formula & symmetry & case & method & remark & result \\
\hline
ordered BaSn0.75Ge2.25 & Cm, No. 8 & ε_[001] = -0.8%, uniaxial & PBEsol & - & average volume per atom 25 Å3/atom \\
MoPSb & Cmc2_1, No. 36 & -0.8% isotropic strain within the (100) plane & r²SCAN & - & mean density of states in a window of roughly ±0.2 eV centred on E_F 0.199 states/eV per atom; strain energy 2.190 meV per atom; mean in-plane stress σ_∥ (positive = tensile) -2.345 GPa \\
Ti2Cu4Ni2B & I4/mmm & - & MACE-MPA-0 (machine-learned potential) & without LO-TO splitting & ω_max(Γ) 593 cm-1 \\
CS2 (carbon bisulfide) & P4_2/mnm, No. 136 & - & HSE06+D3 & - & average volume per atom 31 Å3/atom \\
Cs2TiF2Br4 & C2/m, No. 12 & - & PBEsol & - & heat of formation -2.2 eV/atom \\
C2H8ClNOSi & P-1, No. 2 & - & GW (G0W0 from PBEsol) & - & calculated smallest direct gap 7.945 eV \\
Sr3MgFe2O9 & P-3m1, No. 164 & -4.5% isotropic strain within the (0001) plane & MACE-MPA-0 (machine-learned potential) & - & strain energy 39.23 meV per atom; mean in-plane stress σ_∥ (positive = tensile) -12.20 GPa \\
Pd5PbGe & P4/mmm & - & r²SCAN & - & mean density of states in a window of roughly ±0.2 eV centred on E_F 0.147 states/eV per atom; shear modulus (VRH average) 53.32 GPa; Hill Young's modulus E_H 143.0 GPa; c11 204.3 GPa; c12 140.4 GPa; c13 112.6 GPa \\
Mg2VSb3 & Cmc2_1, No. 36 & using the Mg2PSb3 cell parameters & SCAN & - & mean density of states in a window of roughly ±0.4 eV centred on E_F 0.589 states/eV per atom; DOS spin polarization near E_F 4.37 %; maximum site-projected spin moment 2.371 Bohr magnetons \\
Gd2NiZn3 & Pmm2, No. 25 & - & MACE-MPA-0 (machine-learned potential) & - & average volume per atom 20 Å3/atom \\
NiAuAg3In & P-6m2 & on the lattice of NiAuCu3In & WC & - & mean density of states in a window of roughly ±0.2 eV centred on E_F 0.332 states/eV per atom \\
Pt7In3 & C2/m & - & PBEsol & - & calculated band gap 0.0 eV \\